Computed values

With r2SCAN, we obtain for Sr<sub>2</sub>Ge<sub>3</sub>O<sub>8</sub> (space group No. 14) a bulk modulus K of 56 GPa.
With r2SCAN, we obtain for Ag<sub>6</sub>ScY<sub>5</sub> (space group No. 65) a mean Bader atomic volume of yttrium of 17.0 Å3, a mean Bader atomic volume of scandium of 13.1 Å3 and a mean Bader atomic volume of silver of 29.9 Å3.
With r²SCAN+rVV10, we obtain for La<sub>8</sub>As<sub>3</sub>NSe<sub>4</sub> (space group No. 166) an imaginary dielectric function ε<sub>2</sub> (interband only) at 3 eV of 5.2 and an imaginary dielectric function ε<sub>2</sub> (interband only) at 5 eV of 7.5.
Calculations on Ba3AlGe3 (space group Imm2) with r2SCAN yield an ε<sub>1</sub> at 633 nm of 9.3 and an imaginary part of the dielectric function at 633 nm of 11.
Calculations on Cu<sub>9</sub>Sr<sub>3</sub>Si<sub>2</sub> (space group No. 71) with r2SCAN yield a principal EFG component V<sub>zz</sub> at the Si site of 3.59 ×10²¹ V/m² and a η<sub>Q</sub>(Si) of 0.28.
With r²SCAN+rVV10, we obtain for VTaAg<sub>6</sub>S<sub>8</sub> (space group No. 115) a principal EFG component V<sub>zz</sub> at the Ta site of -0.46 ×10²¹ V/m², a η<sub>Q</sub>(Ta) of 0.00, a Ta quadrupolar coupling magnitude of 35.0 MHz, a highest nuclear quadrupole resonance frequency of tantalum of 7.50 MHz, a principal EFG component V<sub>zz</sub> at the V site of 0.126 ×10²¹ V/m² and a η<sub>Q</sub>(V) of 0.00.
With r2SCAN, we obtain for In<sub>2</sub>Mg<sub>15</sub>La<sub>2</sub> (space group No. 166) a lightness (L*) of 88, a colour parameter a* of 2, a CIE b* of 2 and a chroma (C*<sub>ab</sub>) of 2.
Calculations on SnZn<sub>3</sub>Ni<sub>4</sub> (space group No. 139) with r2SCAN yield an unscreened Drude ħω_p of 5.90 eV, a minimum Drude plasma frequency over polarization directions of 5.41 eV, a lowest plasmon energy ħω_pl of 14.26 eV, a −ε′/ε″ (633 nm) of 0.52, a solar-weighted absorptance of an optically thick sample of 40 % and a light transmittance τ<sub>v</sub> of a 10 nm layer of 42 %.
Calculations on Ta2Ir3B5 (space group Imm2) with r2SCAN yield a volume-normalized absorption cross section of a small nanosphere in water (400–700 nm) of 11 μm²/μm³ and a volume-normalized absorption cross section of a small nanosphere in water (700–1350 nm) of 4.4 μm²/μm³.
Calculations on Zn<sub>3</sub>BaK<sub>2</sub>F<sub>12</sub> (space group No. 166) with r2SCAN yield a magnetization of 0.086 T and a spin polarization of the density of states at the Fermi level of -100 %.
Calculations on C<sub>8</sub>H<sub>12</sub>Cl<sub>4</sub>N<sub>4</sub>S<sub>2</sub>Zn (space group No. 2) with r²SCAN+rVV10 yield a shortest N–H distance of 1.02 Å, a shortest C–H distance of 1.09 Å, a shortest C–N distance of 1.32 Å, a C–C nearest-neighbor distance of 1.35 Å, a shortest C–S distance of 1.72 Å and a shortest H–Cl distance of 2.17 Å.
Calculations on Cu3As4O6F6 (space group Cm) with r2SCAN yield a shortest As–O distance of 1.79 Å, a shortest Cu–F distance of 1.90 Å and a shortest Cu–O distance of 1.95 Å.
Calculations on Au<sub>5</sub>Cu<sub>4</sub>Pt (space group No. 123) with r2SCAN yield an atomic volume of 14.9 Å³/atom.
Calculations on BaMn2Ti2O7 (space group Imm2) with r²SCAN+U yield a maximum sphere-projected spin moment of 4.08 μ_B, an average spin splitting in the highest 1 eV of occupied states of 0.011 eV, an average spin splitting within 1 eV above the conduction band minimum of 0.012 eV and an E(best non-AM order) − E(best AM order) of 0.2 meV per magnetic atom.
Calculations on SrNiOS (space group P4/nmm) with r2SCAN yield an E<sub>form</sub> of -1.62 eV/atom.
Calculations on AuAg<sub>3</sub>Se<sub>3</sub> (space group No. 2) with r2SCAN yield an average Ag Bader charge of 0.36 e, an average Au Bader charge of 0.01 e and an average Se Bader charge of -0.36 e.